First-principles data

compound, symmetry, system, functional, theoretical largest energy gap near the Fermi level [eV], theoretical occupied-unoccupied gap [eV]
monoclinic Ga2AlAs2Sb, "Cm, monoclinic", -, HSE06@PBE, 1.125, 1.125
monoclinic La2Y2N3F3, "Pm, monoclinic", "Sr_{La} defect (next to 4 F and 3 N), 25% Sr-doped", DFT (LDA), 1.173, 0.000